Formula, Case, Theory, Remark, Length of the shortest adsorbate-to-surface N-W bond [Å]
Ti(NMe2)4 adsorbed on bare W(110), "molecular adsorption, coverage 0.88 nm⁻²", rev-vdW-DF2, "at best metastable, as a reacted form is lower in r2SCAN+rVV10", 2.24